[HSE] V_C near the interface in SiO2/4H-SiC model 3, with SiO2 on both polar faces, 5.8 Å into the 4H-SiC from interface 2, the C face, (000-1), of 4H-SiC against SiO2, at a site bonded to 4 Si (remark: one site in one model; a metastable level; this method missed its lab check): transition level above valence band of 4H-SiC (0/-1) = 2.83 eV, transition level below conduction band of 4H-SiC (0/-1) = 0.31 eV, transition level above valence band of amorphous SiO2 (0/-1) = 5.55 eV, transition level below conduction band of amorphous SiO2 (0/-1) = 1.92 eV, transition level above valence band of 4H-SiC (-1/-2) = 2.75 eV, transition level below conduction band of 4H-SiC (-1/-2) = 0.38 eV